Computed values

inverse Heusler Fe2CoSi (F-43m) was studied in GGA-PBEsol, where its mean atomic volume equals 10.6 Å³ per atom.